Relaxed structures from a DFT study of interstitial O near the interface of Al2O3 on cation-terminated In0.5Ga0.5As(001)

They can include metastable forms and reference structures, such as a clean host or a free molecule. Learned potentials proposed many of the starting structures, and made any amorphous part.

A periodic cell (Al58As48Ga28H2In28O99, charge -2), relaxed in r2SCAN:
263
Lattice="11.849 0 0 0 11.7451 0 0.4268 0.5867 31.418" pbc="T T T"
O 8.043 10.549 0.026
In 0.464 0.182 0.111
Ga 9.126 3.178 0.127
In 11.734 6.1 0.181
Ga 2.717 3.529 0.389
Ga 9.303 9.134 0.367
In 6.263 11.669 0.472
Ga 2.897 9.169 0.852
As 4.375 5.042 1.502
As 7.625 1.819 1.631
As 1.679 1.759 1.83
As 10.222 4.69 1.77
As 1.514 7.452 1.822
As 10.541 10.698 1.813
As 7.545 7.656 1.873
As 4.428 10.626 2.011
In 5.834 3.389 2.933
Ga 8.983 0.28 3.148
In 11.841 3.171 3.205
Ga 3.017 6.038 3.225
Ga 8.817 6.152 3.256
In 0.044 9.089 3.289
Ga 3.009 0.391 3.363
In 5.906 8.945 3.379
As 10.249 1.742 4.719
As 4.466 1.858 4.679
As 1.608 4.63 4.71
As 7.49 4.609 4.662
As 10.285 7.582 4.719
As 7.589 10.543 4.654
As 4.242 7.562 4.802
As 1.684 10.54 4.753
In 6.007 0.289 6.113
In 11.885 0.272 6.148
In 5.957 6.119 6.149
Ga 8.936 9.087 6.138
Ga 3.02 3.214 6.153
Ga 8.879 3.2 6.151
In 11.9 6.135 6.172
Ga 2.994 9.094 6.246
As 1.656 1.736 7.629
As 10.277 4.657 7.626
As 7.562 7.614 7.618
As 10.295 10.541 7.637
As 4.404 10.579 7.641
As 7.567 1.728 7.667
As 4.368 4.667 7.656
As 1.625 7.609 7.684
Ga 3.019 0.277 9.092
Ga 8.947 0.259 9.101
In 5.972 3.209 9.114
In 11.893 3.198 9.088
Ga 3.014 6.136 9.098
Ga 8.936 6.146 9.071
In 5.974 9.08 9.098
In 11.865 9.074 9.121
As 4.377 1.738 10.584
As 10.32 1.716 10.588
As 1.633 4.693 10.566
As 7.589 4.693 10.571
As 4.395 7.576 10.576
As 10.299 7.572 10.593
As 7.59 10.527 10.579
As 1.635 10.554 10.561
In 6.029 0.3 12.027
Ga 3.004 3.23 11.999
Ga 8.971 3.231 12.014
Ga 2.982 9.04 11.969
Ga 8.933 9.034 12.036
In 11.912 0.254 12.081
In 6.02 6.149 12.08
In 11.915 6.138 12.089
As 4.378 10.5 13.359
As 1.637 1.819 13.493
As 7.617 1.807 13.495
As 4.389 4.655 13.495
As 10.297 10.474 13.508
As 10.344 4.636 13.562
As 1.649 7.642 13.557
As 7.635 7.581 13.592
Ga 3.06 12.015 14.744
Ga 8.982 0.29 14.893
Ga 3.038 6.124 14.942
In 5.973 9.14 14.896
In 5.955 3.192 15.005
In 11.924 3.218 15.12
Ga 9.011 6.067 15.077
In 11.794 8.984 15.078
As 1.604 10.697 16.209
As 4.497 1.455 16.324
As 7.46 10.754 16.307
As 4.493 7.564 16.384
As 10.368 1.571 16.503
As 7.633 4.537 16.526
As 1.767 4.71 16.503
As 10.386 7.421 16.702
Ga 2.902 9.058 17.416
Ga 8.768 9.105 17.497
Ga 3.092 2.909 17.62
In 6.417 6.448 17.792
In 0.441 0.482 18.023
Ga 8.875 2.818 17.996
O 1.541 7.996 18.155
In 6.093 0.378 18.275
In 0.527 6.176 18.36
O 7.391 8.159 18.393
O 1.643 2.123 18.569
O 7.857 1.486 18.904
O 4.377 3.323 18.92
H 9.646 3.705 19.009
O 2.829 10.018 19.093
O 8.773 10.162 19.111
O 3.418 6.018 19.488
O 4.36 0.684 19.593
Al 1.373 8.967 19.603
O 5.755 10.236 19.67
O 0.787 4.619 19.799
Al 4.621 4.826 19.773
O 6.115 5.818 19.781
Al 7.256 9.293 19.77
O 11.514 9.307 19.815
O 11.726 11.721 19.951
Al 1.21 2.949 20.07
Al 10.226 10.63 20.121
Al 4.072 10.77 20.15
O 11.882 6.959 20.494
Al 4.425 2.226 20.571
Al 8.041 1.459 20.727
O 11.526 2.456 20.785
O 6.311 2.193 20.884
O 2.318 8.306 20.947
Al 3.144 6.792 20.986
O 9.616 0.488 21.067
O 2.673 2.899 21.061
O 7.244 8.207 21.2
Al 0.502 5.499 21.306
Al 6.254 6.705 21.35
Al 11.05 8.333 21.348
O 4.812 4.014 21.356
O 9.629 9.54 21.402
O 8.6 3.068 21.474
Al 11.509 0.819 21.612
O 3.258 10.59 21.802
Al 10.337 3.232 21.897
Al 6.759 3.686 21.902
O 7.386 11.914 21.901
O 2.207 5.617 21.978
O 4.605 6.919 21.96
O 10.888 4.876 22.081
O 4.359 1.175 22.177
O 1.325 0.886 22.389
Al 3.153 4.043 22.427
O 6.986 5.442 22.357
O 9.942 7.387 22.454
Al 8.556 8.558 22.509
O 0.383 9.079 22.508
Al 2.203 9.227 22.475
Al 6.039 1.073 22.624
Al 9.036 11.508 22.78
Al 2.941 12.062 22.841
O 10.915 11.443 22.969
O 11.107 2.32 23.231
O 6.566 2.691 23.348
Al 10.366 5.991 23.435
O 1.737 3.663 23.587
O 2.935 8.076 23.627
O 4.258 4.73 23.675
O 8.601 9.996 23.654
Al 1.125 2.003 23.817
Al 3.874 6.538 23.791
Al 11.857 10.255 23.813
O 8.899 1.219 23.883
O 7.682 7.722 23.855
Al 7.291 6.034 24.054
O 1.852 10.309 24.063
O 11.909 6.136 24.159
O 8.998 5.271 24.267
O 6.247 0.459 24.385
O 2.859 1.234 24.38
Al 7.399 1.784 24.594
Al 1.288 5.059 24.67
O 5.373 6.83 24.675
Al 10.377 1.715 24.867
Al 2.433 8.934 25.1
Al 8.219 9.006 25.107
O 12.142 1.368 25.25
Al 5.1 4.608 25.237
O 6.852 4.782 25.225
O 2.731 5.92 25.211
O 11.038 9.803 25.279
O 6.369 9.565 25.361
O 10.308 3.393 25.717
Al 8.599 4.166 25.669
O 9.526 7.741 25.665
Al 3.713 1.448 25.923
Al 5.439 8.164 25.861
Al 6.122 11.236 25.879
O 4.668 3.01 25.975
O 7.877 2.56 26.05
O 9.73 0.606 26.204
O 3.767 8.717 26.216
O 1.142 4.291 26.27
Al 11.318 8.276 26.265
O 1.274 8.425 26.277
O 4.606 11.798 26.555
O 8.549 9.844 26.685
Al 10.236 10.686 26.743
Al 0.728 1.027 26.926
O 4.625 5.375 26.886
Al 11.498 3.721 27.026
Al 2.711 5.127 26.975
Al 9.426 6.636 27.027
O 11.197 6.575 27.006
O 6.612 7.495 27.051
O 2.402 1.479 27.154
O 8.801 5.017 27.227
O 6.967 12.117 27.207
Al 8.482 1.325 27.341
O 11.926 11.245 27.347
Al 2.636 8.167 27.66
O 11.548 2.156 27.83
Al 4.926 3.683 27.752
O 2.011 6.477 27.914
O 10.877 9.17 27.854
Al 7.652 8.85 27.997
Al 5.664 6.37 28.146
O 3.174 3.841 28.181
Al 12.209 6.219 28.372
O 6.065 9.756 28.405
Al 5.449 12.108 28.385
O 4.961 2.11 28.491
O 6.348 4.641 28.474
O 8.881 7.402 28.464
O 4.218 7.576 28.453
O 8.839 2.647 28.576
O 11.841 4.529 28.635
Al 8.092 4.24 28.714
O 1.92 9.553 28.739
O 9.341 12.023 28.692
Al 3.119 1.994 28.777
Al 11.972 10.37 28.937
Al 10.555 1.533 29.207
O 3.745 11.932 29.167
Al 10.127 8.391 29.436
Al 5.23 8.622 29.445
O 8.499 9.511 29.409
O 6.305 7.216 29.72
O 11.657 7.179 29.668
Al 8.165 11.168 29.701
Al 2.988 10.521 29.766
O 6.603 12.025 29.822
O 11.794 12.058 29.754
O 1.802 2.261 29.951
Al 0.677 3.602 30.01
O 11.048 9.695 30.326
O 8.531 4.845 30.354
O 10.915 2.81 30.558
O 4.18 9.43 30.577
H 4.066 3.455 30.731
In 7.854 6.815 31.043
O 1.454 4.81 31.073
O 9.678 7.833 31.133
O 2.161 10.855 31.282

A periodic cell (Al58As48Ga28H2In28O99, charge -2), relaxed in r2SCAN:
263
Lattice="11.849 0 0 0 11.7451 0 0.4268 0.5867 31.418" pbc="T T T"
In 0.474 0.119 0.065
O 7.916 10.603 0.159
Ga 2.736 3.425 0.314
In 11.062 6.435 0.257
In 6.22 0.149 0.494
Ga 2.889 9.101 0.874
Ga 9.005 9.291 0.919
As 4.473 4.91 1.46
As 7.749 1.926 1.652
As 1.756 1.666 1.831
As 1.472 7.377 1.752
As 7.591 7.468 1.832
As 10.588 10.807 1.933
As 10.413 4.588 1.996
As 4.467 10.597 1.958
In 5.926 3.318 2.988
Ga 3.101 6.086 3.13
Ga 9.021 0.428 3.218
In 0.213 3.115 3.323
Ga 8.964 6.057 3.335
In 6.028 8.974 3.305
In 0.149 9.076 3.277
Ga 3.081 0.321 3.37
As 7.675 10.557 4.65
As 4.509 1.824 4.702
As 7.524 4.614 4.726
As 1.79 4.66 4.73
As 4.349 7.586 4.739
As 10.349 7.611 4.733
As 10.342 1.786 4.808
As 1.731 10.533 4.79
In 6.069 0.273 6.117
In 0.137 6.133 6.137
In 0.092 0.26 6.194
Ga 3.121 3.217 6.192
Ga 8.947 3.235 6.2
In 5.997 6.143 6.168
Ga 3.075 9.082 6.225
Ga 8.994 9.098 6.155
As 1.716 1.748 7.649
As 10.354 4.696 7.643
As 7.612 7.632 7.636
As 4.457 10.577 7.649
As 7.624 1.726 7.677
As 4.441 4.681 7.696
As 1.699 7.605 7.675
As 10.343 10.538 7.672
Ga 3.073 0.282 9.097
Ga 8.994 0.267 9.119
In 6.04 3.21 9.131
In 11.946 3.209 9.097
Ga 3.063 6.141 9.113
Ga 8.996 6.172 9.079
In 6.023 9.091 9.112
In 11.933 9.065 9.118
As 10.363 1.735 10.598
As 4.424 1.75 10.594
As 1.675 4.705 10.583
As 7.647 4.71 10.579
As 4.436 7.591 10.591
As 10.351 7.592 10.609
As 7.63 10.542 10.598
As 1.681 10.562 10.565
In 6.064 0.312 12.038
Ga 3.044 3.24 12.005
Ga 9.013 3.246 12.023
Ga 3.021 9.053 11.977
Ga 8.975 9.053 12.043
In 11.953 0.264 12.077
In 11.952 6.147 12.099
In 6.062 6.158 12.078
As 4.407 10.517 13.373
As 1.669 1.832 13.498
As 7.647 1.828 13.504
As 4.426 4.672 13.499
As 10.327 10.5 13.514
As 10.374 4.653 13.576
As 7.666 7.598 13.597
As 1.681 7.658 13.566
Ga 3.085 0.285 14.75
Ga 9.005 0.31 14.896
Ga 3.066 6.136 14.939
In 5.998 9.15 14.901
In 5.981 3.209 15.009
In 11.948 3.225 15.119
Ga 9.029 6.081 15.076
In 11.818 9.003 15.072
As 1.617 10.721 16.212
As 4.508 1.487 16.334
As 7.471 10.783 16.308
As 4.509 7.579 16.39
As 10.379 1.596 16.511
As 7.652 4.557 16.537
As 1.781 4.73 16.497
As 10.389 7.454 16.695
Ga 2.913 9.076 17.403
Ga 8.773 9.137 17.497
Ga 3.082 2.93 17.623
In 6.431 6.465 17.794
In 0.436 0.497 18.026
Ga 8.889 2.845 18.006
O 1.539 8.025 18.147
In 6.099 0.417 18.273
In 0.504 6.21 18.308
O 7.397 8.185 18.392
O 1.633 2.142 18.578
O 7.867 1.516 18.924
O 4.356 3.351 18.933
H 9.656 3.73 19.025
O 2.831 10.048 19.083
O 8.765 10.197 19.118
O 3.382 6.036 19.499
O 4.352 0.722 19.591
Al 1.373 9.013 19.58
O 5.746 10.269 19.668
O 0.741 4.642 19.762
Al 4.598 4.859 19.778
O 6.088 5.851 19.785
Al 7.243 9.323 19.758
O 11.521 9.357 19.822
O 11.688 11.783 19.962
Al 1.171 2.974 20.064
Al 10.216 10.668 20.126
Al 4.064 10.809 20.139
O 11.81 6.975 20.461
Al 4.401 2.265 20.569
Al 8.037 1.494 20.744
O 11.486 2.523 20.806
O 6.3 2.225 20.889
O 2.287 8.337 20.935
Al 3.117 6.828 20.986
O 9.601 0.512 21.109
O 2.626 2.945 21.072
Al 0.475 5.529 21.249
O 7.221 8.231 21.188
Al 11.033 8.359 21.327
O 4.776 4.041 21.363
Al 6.224 6.733 21.355
O 9.617 9.557 21.397
O 8.591 3.116 21.496
Al 11.452 0.873 21.643
O 3.225 10.63 21.788
Al 10.321 3.302 21.939
Al 6.735 3.708 21.909
O 7.369 11.938 21.904
O 2.145 5.674 21.978
O 4.573 6.939 21.964
O 4.332 1.209 22.161
O 10.974 4.926 22.231
O 1.285 0.937 22.375
Al 3.092 4.092 22.424
O 6.945 5.458 22.355
O 9.925 7.407 22.451
Al 8.526 8.571 22.488
O 0.367 9.066 22.509
Al 2.185 9.262 22.461
Al 6.011 1.095 22.606
Al 9.009 11.509 22.803
Al 2.902 12.11 22.814
O 10.893 11.446 23.016
O 11.045 2.312 23.225
O 6.54 2.704 23.351
Al 10.283 6.053 23.495
O 1.629 3.753 23.581
O 2.922 8.118 23.614
O 4.19 4.75 23.683
O 8.581 9.98 23.657
Al 1.085 2.062 23.793
Al 3.834 6.565 23.808
O 7.65 7.702 23.817
Al 11.834 10.232 23.815
O 8.864 1.19 23.931
Al 7.247 6.02 24.057
O 1.823 10.342 24.052
O 8.95 5.194 24.228
O 2.824 1.289 24.348
O 6.201 0.46 24.359
O 11.772 6.372 24.419
Al 7.354 1.782 24.597
Al 1.202 5.121 24.701
O 5.345 6.841 24.672
Al 10.346 1.691 24.894
Al 8.207 8.945 25.092
Al 2.429 8.981 25.088
O 12.122 1.446 25.222
Al 5.064 4.581 25.219
O 6.812 4.769 25.229
O 2.643 5.972 25.192
O 11.041 9.555 25.223
O 6.381 9.549 25.358
O 9.504 7.555 25.547
O 10.279 3.38 25.748
Al 8.565 4.144 25.695
Al 11.427 7.77 25.708
Al 6.095 11.218 25.841
Al 3.709 1.425 25.888
O 4.656 2.977 25.933
Al 5.43 8.165 25.871
O 7.863 2.518 26.057
O 1.266 8.323 26.197
O 3.758 8.743 26.197
O 9.779 12.23 26.235
O 1.073 4.304 26.27
O 4.58 11.762 26.51
O 8.611 9.711 26.676
Al 10.318 10.507 26.702
Al 0.755 1.058 26.849
O 4.528 5.347 26.829
Al 2.643 5.105 26.997
O 11.171 6.546 27.041
O 6.611 7.462 27.027
O 2.419 1.471 27.123
Al 11.451 3.703 27.087
Al 9.404 6.629 27.057
O 12.123 11.18 27.056
O 6.963 12.047 27.18
Al 8.502 1.219 27.341
O 8.742 5.017 27.255
Al 2.638 8.107 27.604
Al 4.86 3.635 27.699
O 11.572 2.098 27.842
O 1.962 6.461 27.936
Al 7.647 8.841 28.024
Al 5.641 6.313 28.078
O 3.126 3.798 28.173
O 10.821 9.491 28.2
O 6.277 4.579 28.327
O 4.938 2.065 28.435
O 8.93 2.617 28.439
O 4.214 7.534 28.385
O 8.896 7.487 28.436
O 6.049 9.7 28.406
Al 5.456 12.071 28.383
Al 12.159 6.254 28.458
Al 12.222 10.441 28.637
Al 7.975 4.079 28.663
O 11.83 4.533 28.671
O 1.991 9.546 28.664
Al 3.11 1.934 28.768
O 9.262 12.029 28.808
O 3.751 11.883 29.149
Al 10.519 1.512 29.212
Al 5.229 8.534 29.432
Al 10.024 8.488 29.461
O 8.426 9.494 29.516
O 11.6 7.365 29.62
O 6.273 7.1 29.677
O 11.751 11.82 29.709
Al 3.053 10.458 29.777
Al 8.122 11.157 29.827
O 6.565 12.026 29.845
O 1.743 2.124 29.9
Al 0.691 3.553 30.028
O 7.964 4.302 30.407
O 10.905 2.796 30.525
O 4.192 9.34 30.576
H 4.116 3.27 30.72
O 9.62 6.039 31.017
O 1.536 4.658 31.076
In 7.514 6.334 31.175
O 10.448 8.874 31.174
O 2.159 10.777 31.25
Ga 9.613 4.126 31.389

A periodic cell (Al58As48Ga28H2In28O99, charge -2), relaxed in r2SCAN:
263
Lattice="11.849 0 0 0 11.7451 0 0.4268 0.5867 31.418" pbc="T T T"
O 7.984 10.636 0.068
Ga 2.588 3.438 0.271
In 11.381 6.582 0.288
In 6.204 0.044 0.413
Ga 8.463 3.71 0.438
In 5.974 6.157 0.43
Ga 2.913 9.227 0.893
Ga 9.024 9.325 0.868
O 7.012 4.57 1.179
As 3.989 4.948 1.714
As 1.641 1.733 1.823
As 7.61 1.744 1.753
As 10.223 4.824 1.799
As 1.448 7.595 1.866
As 7.484 7.748 1.919
As 10.564 10.858 1.897
As 4.419 10.732 2.003
In 5.969 3.525 2.807
In 11.871 3.273 3.14
Ga 8.999 0.38 3.258
Ga 8.838 6.212 3.299
Ga 3.022 0.498 3.4
Ga 2.847 6.229 3.368
In 0.048 9.235 3.364
In 5.958 9.176 3.434
As 10.268 1.906 4.74
As 4.473 2.019 4.661
As 7.464 4.72 4.703
As 10.248 7.719 4.749
As 1.539 4.71 4.781
As 4.269 7.711 4.795
As 1.694 10.666 4.809
As 7.606 10.689 4.78
In 5.954 0.454 6.14
In 11.873 0.403 6.169
Ga 3.013 3.29 6.168
Ga 8.87 3.325 6.177
In 5.931 6.221 6.172
In 11.836 6.243 6.203
Ga 8.92 9.182 6.213
Ga 2.998 9.199 6.273
As 1.649 1.835 7.666
As 7.566 1.836 7.689
As 4.349 4.761 7.67
As 10.254 4.76 7.675
As 1.62 7.696 7.686
As 7.542 7.698 7.66
As 4.404 10.682 7.668
As 10.3 10.65 7.664
Ga 3.011 0.365 9.112
Ga 8.94 0.356 9.116
In 5.966 3.313 9.123
In 11.883 3.293 9.109
Ga 2.999 6.223 9.107
Ga 8.914 6.236 9.11
In 5.964 9.178 9.121
In 11.871 9.168 9.126
As 4.381 1.824 10.59
As 10.316 1.802 10.603
As 1.631 4.777 10.582
As 7.58 4.774 10.602
As 4.387 7.657 10.583
As 10.302 7.664 10.601
As 1.636 10.633 10.579
As 7.593 10.613 10.593
In 6.026 0.38 12.03
Ga 3.003 3.304 12
Ga 8.967 3.304 12.025
Ga 2.979 9.111 11.976
Ga 8.934 9.115 12.041
In 11.905 0.329 12.084
In 6.008 6.233 12.088
In 11.908 6.217 12.091
As 4.384 10.565 13.357
As 1.644 1.881 13.491
As 7.62 1.872 13.502
As 4.391 4.721 13.495
As 10.297 10.547 13.515
As 10.347 4.703 13.564
As 1.652 7.704 13.561
As 7.64 7.651 13.594
Ga 3.064 0.327 14.736
Ga 8.985 0.358 14.897
Ga 3.038 6.179 14.934
In 5.976 9.203 14.892
In 5.956 3.254 14.996
In 11.931 3.276 15.104
Ga 9.007 6.121 15.069
In 11.794 9.043 15.066
As 1.614 10.74 16.198
As 4.517 1.5 16.307
As 7.474 10.8 16.308
As 4.503 7.609 16.369
As 10.388 1.631 16.494
As 7.64 4.58 16.521
As 1.782 4.748 16.491
As 10.391 7.468 16.683
Ga 2.908 9.09 17.389
Ga 8.775 9.138 17.483
Ga 3.098 2.934 17.598
In 6.413 6.481 17.779
In 0.441 0.508 18.007
Ga 8.901 2.869 17.988
O 1.555 8.019 18.139
In 6.118 0.42 18.259
In 0.514 6.207 18.312
O 7.394 8.19 18.37
O 1.666 2.13 18.556
O 7.92 1.498 18.881
O 4.381 3.333 18.909
H 9.652 3.775 19.002
O 2.846 10.036 19.078
O 8.795 10.168 19.114
O 4.366 0.695 19.549
O 3.434 6.019 19.492
Al 1.407 8.992 19.584
O 0.804 4.616 19.746
O 5.765 10.246 19.671
Al 4.64 4.831 19.764
O 6.124 5.83 19.766
Al 7.263 9.308 19.755
O 11.548 9.312 19.822
O 11.74 11.735 19.935
Al 1.218 2.947 20.05
Al 10.258 10.627 20.11
Al 4.09 10.785 20.127
Al 4.439 2.234 20.536
O 11.853 6.937 20.45
Al 8.095 1.442 20.7
O 6.345 2.167 20.827
O 11.527 2.481 20.765
O 2.332 8.305 20.93
Al 3.176 6.804 20.983
O 9.656 0.463 21.072
O 2.672 2.916 21.064
Al 0.542 5.495 21.234
O 7.263 8.191 21.167
O 4.835 3.995 21.339
Al 6.27 6.693 21.346
Al 11.07 8.319 21.322
O 9.65 9.526 21.399
O 8.641 3.063 21.451
Al 11.495 0.833 21.621
O 3.264 10.586 21.786
O 7.418 11.861 21.827
Al 10.367 3.261 21.905
Al 6.776 3.643 21.858
O 2.205 5.644 21.97
O 4.628 6.913 21.971
O 4.386 1.154 22.104
O 11.043 4.879 22.203
O 1.335 0.894 22.337
O 7.011 5.391 22.301
Al 3.143 4.057 22.422
O 9.968 7.354 22.439
Al 6.065 1.02 22.54
Al 8.558 8.507 22.468
O 0.409 9.01 22.499
Al 2.225 9.218 22.467
Al 9.057 11.413 22.747
Al 2.957 12.086 22.777
O 10.941 11.38 22.982
O 11.094 2.252 23.177
O 6.594 2.624 23.284
Al 10.364 5.995 23.472
O 1.669 3.716 23.57
O 2.94 8.06 23.626
O 8.595 9.905 23.64
O 4.234 4.72 23.67
Al 1.134 2.019 23.753
Al 3.857 6.519 23.806
O 7.665 7.609 23.779
Al 11.87 10.172 23.806
O 8.919 1.102 23.855
Al 7.399 5.899 23.985
O 1.849 10.284 24.06
O 9.046 5.079 24.16
O 2.893 1.278 24.298
O 6.265 12.115 24.283
O 11.831 6.307 24.425
Al 7.414 1.699 24.517
Al 1.251 5.048 24.732
Al 10.389 1.592 24.841
O 5.317 6.749 24.751
Al 2.455 8.934 25.102
Al 8.221 8.858 25.064
O 12.174 1.34 25.151
Al 5.118 4.666 25.239
O 6.885 4.735 25.19
O 2.698 5.885 25.241
O 11.061 9.466 25.19
O 6.398 9.451 25.346
O 9.527 7.47 25.511
O 10.335 3.268 25.717
Al 8.627 4.057 25.662
Al 11.462 7.701 25.71
Al 3.798 1.438 25.834
Al 6.154 11.15 25.781
O 4.724 3.004 25.917
Al 5.435 8.089 25.92
O 7.915 2.441 25.958
O 1.297 8.252 26.207
O 3.772 8.692 26.221
O 9.815 12.148 26.176
O 1.112 4.213 26.285
O 4.649 11.745 26.432
O 8.629 9.63 26.642
Al 10.324 10.428 26.657
Al 0.843 0.93 26.758
O 4.614 5.322 26.915
O 2.483 1.419 27.049
Al 2.697 5.026 27.026
Al 9.436 6.586 27.046
O 12.185 11.052 26.963
Al 11.491 3.551 27.065
O 11.202 6.508 27.057
O 6.599 7.429 27.117
O 7.031 11.964 27.126
O 8.803 4.977 27.167
Al 8.542 1.201 27.295
Al 2.651 8.002 27.604
Al 4.978 3.603 27.717
O 11.647 1.931 27.775
O 1.955 6.362 27.975
Al 7.651 8.799 28.006
O 10.854 9.355 28.143
O 3.215 3.725 28.162
Al 5.676 6.275 28.203
Al 5.504 11.98 28.304
O 5.011 1.995 28.394
O 8.803 2.568 28.39
O 8.89 7.438 28.415
O 4.203 7.494 28.418
O 6.037 9.708 28.365
O 6.37 4.565 28.466
Al 12.141 6.103 28.482
Al 0.446 10.26 28.512
O 11.801 4.375 28.646
Al 3.187 1.872 28.689
Al 8.159 4.151 28.682
O 2.035 9.425 28.68
O 9.37 11.952 28.724
O 3.788 11.804 29.054
Al 10.767 1.206 29.182
Al 9.998 8.424 29.441
Al 5.191 8.574 29.402
O 8.446 9.481 29.467
O 11.922 11.575 29.62
O 11.48 7.159 29.672
Al 8.182 11.155 29.743
O 6.199 7.158 29.814
Al 3.032 10.456 29.77
O 6.604 11.976 29.781
O 1.919 2.101 29.894
Al 0.675 3.404 29.997
O 8.791 4.771 30.15
O 11.23 2.274 30.521
O 4.194 9.366 30.601
H 4.183 3.52 30.783
O 1.408 4.646 31.003
O 10.402 8.772 31.177
O 2.189 10.846 31.255
In 0.862 0.772 31.411
